Computed values

* gamma-Ge3N4 (Fd-3m), +3% uniaxial strain along [001], other dimensions held: HSE06@PBE calculated direct band gap 2.948 eV